free-standing (101) slab of polar orthorhombic (Pca21) HfO₂ with 8 cation layers, polar axis c, with 3 × (O added as a peroxide) on each face per 36 Å² cell
functional: one-shot HSE06 on r2SCAN+rVV10 orbitals and geometries
remark: not checked against measurements; includes the effect of the field from its faces' net charge; it may have no barrier to the lower form; only metastable
excess energy per surface area (mean of both faces, relative to the crystal and free O2 at 0 K): 2.563 J/m²
energy relative to the bulk monoclinic (P21/c) phase and free O2 at 0 K: 799.8 meV per cation
energy change from the bare film (per O added as a peroxide, taking up O2, negative if favorable): 0.479 eV

freestanding (001)-oriented tetragonal Hf₀.₅Zr₀.₅O₂ (P42/nmc) thin film with a thickness of 2 cation layers, indexed on a 3.6 × 3.6 × 5.2 Å cell, Hf and Zr in alternate planes, with 2 × (O replaced by 2 F) on each face per 26 Å² cell
functional: HSE06 on r2SCAN+rVV10 geometries
remark: not checked against measurements; the film left that phase as it relaxed, and what it became depends on the search
excess energy per surface area (mean of both faces, relative to the crystal and free HF and H2O at 0 K): -1.357 J/m²
energy relative to the bulk monoclinic (P21/c) phase and free HF and H2O at 0 K: -961.2 meV per cation
magnitude of the difference between its faces' vacuum levels: 0.00 eV

a free-standing (100) film of 4 cation layers cut from cubic (Fm-3m) ZrO2, bare
functional: PBEsol on r2SCAN+rVV10 geometries
remark: not checked against measurements; the film left that phase as it relaxed, and what it became depends on the search
excess energy per surface area (mean of both faces, relative to the crystal): 1.173 J/m²
energy relative to the bulk monoclinic (P21/c) phase: 615.6 meV per cation
magnitude of the difference between its faces' vacuum levels: 0.00 eV